crystal; symmetry; method; D(EF) [per eV per atom]
TaNi₆Sn; P4/mmm, tetragonal; r²SCAN; 0.51